Simulation summary

crystal, space group, method, remark, energy of formation [eV/atom]
intermetallic Ta₂Mo₂AgCu₃, P4mm, DFT (LDA), doubtful: it includes the strain energy of another functional's geometry, 0.23
TiGeSi₂O₈, Pm, MACE-MPA-0 (machine-learned potential), -, -2.60
intermetallic Ti₃RuZn₂, P4/mmm, BLYP, doubtful: it includes the strain energy of another functional's geometry, -0.34
RhRu4Ni3, P2/m, DFT (LDA), -, 0.15